PBE0-D3(BJ)//ωB97X-D3(BJ) predicts that the gas-phase reaction Al(CH3CH(CH3)O)(CH3)2 + SiH3NHSiH3 → Al(N(SiH3)2)(CH3)2 + CH3CH(CH3)OH (second reactant: a molecular model of an imide bridge; surface modeled: silicon nitride) (remark: not checked against measurements; the saddle lies below the separated products) has an activation enthalpy at 298 K relative to the separated reactants on the singlet surface of -41.9 kJ/mol.

CCSD(T)//PBE0-D3(BJ) predicts that the gas-phase reaction La(NEt2)3 → LaH(NEt2)2 + EtN=CHMe (remark: not checked against measurements; the saddle lies below the separated products) has a ΔH‡_298K for a single step of 90.4 kJ/mol.

RPBE//PBE0-D3(BJ) predicts that the gas-phase reaction Al(CH3CH(CH2)CH3)2(CH3) → Al(CH3CH(CH2)CH3)(CH3)2 + CH3CHCH2 (remark: the same calculation in ωB97M-V missed its lab check on main-group barriers) has an activation enthalpy ΔH‡ at 298 K, one step of 134.5 kJ/mol.

ωB97M(2)//PBE0-D3(BJ) predicts that the gas-phase reaction NHCHCHNH → NHCHCN + H2 (remark: the same calculation in ωB97M-V missed its lab check on main-group barriers) has an activation enthalpy ΔH‡ at 298 K, one step of 404.4 kJ/mol.

PBE0-D3(BJ) gives the gas-phase reaction MoO2(acac)2 + H2 → MoO2H(acac) + Hacac (acac: acetylacetonato) (remark: not checked against measurements) a single-step enthalpy of the transition state relative to separated reactants at 298 K of 136.2 kJ/mol and a ΔS‡ (298 K, 1 bar), one step, relative to separated reactants of -103 J/(mol K).

ωB97M-V//ωB97X-D3(BJ) predicts that the gas-phase protolysis Ir(acac)(CO)2 + HN(CH3)2 → Ir(N(CH3)2)(CO)2 + Hacac (Hacac: acetylacetone (enol), acac: acetylacetonate) (remark: this method missed its lab check on activation energies; the saddle lies below the separated products; a lower saddle may exist) has an activation enthalpy at 298 K relative to the separated reactants on the singlet surface of 94.1 kJ/mol.

r2SCAN-D4//ωB97X-D3(BJ) predicts that the gas-phase protolysis MoH2Cp2 + HCl → MoH2CpCl + CpH (remark: the same calculation in ωB97M-V missed its lab check on activation energies; the saddle lies below the separated products) has an activation enthalpy at 298 K relative to the separated reactants on the singlet surface of 95.5 kJ/mol.

r2SCAN-D4//ωB97X-D3(BJ) gives the gas-phase conversion of NbF₅ to Nb(NH₂NH)F₄ via protonolysis by N₂H₄ with release of HF (remark: the same calculation in ωB97M-V missed its lab check on activation energies; the saddle lies below the separated products) an activation enthalpy at 298 K relative to the separated reactants on the singlet surface of -0.2 kJ/mol.

ωB97M-V//PBE0-D3(BJ) gives the gas-phase reaction BCl2(NMe2) → BHCl2 + MeN=CH2 (remark: not checked against measurements) a ΔH‡_298K for a single step of 270.0 kJ/mol, a one-step activation free energy at 298 K and 1 bar of 269 kJ/mol, a one-step activation free energy at 500 K and 1 bar of 269 kJ/mol and a one-step activation free energy at 700 K and 1 bar of 269 kJ/mol.

ωB97M-V//PBE0-D3(BJ) gives the gas-phase reaction SnMe(NMe2)3 + H2O → SnMe(NMe2)2(OH) + HNMe2 (remark: not checked against measurements; the barrier from the reactants' complex may be much higher) a single-step enthalpy of the transition state relative to separated reactants at 298 K of 0.1 kJ/mol, a Gibbs free energy of activation at 298 K and 1 bar (one step, relative to separated reactants) of 48 kJ/mol, a Gibbs free energy of activation at 500 K and 1 bar (one step, relative to separated reactants) of 79 kJ/mol and a Gibbs free energy of activation at 700 K and 1 bar (one step, relative to separated reactants) of 110 kJ/mol.

r2SCAN-D4//PBE0-D3(BJ) gives the gas-phase reaction Sb(OMe)3 → SbH(OMe)2 + HCHO (remark: not checked against measurements) a ΔH‡_298K for a single step of 172.9 kJ/mol.

ωB97M-V//ωB97X-D3(BJ) predicts that the gas-phase protolysis WCl6 + HN(CH3)2 → W(N(CH3)2)Cl5 + HCl (remark: this method missed its lab check on activation energies) has an activation enthalpy at 298 K relative to the separated reactants on the singlet surface of 65.2 kJ/mol.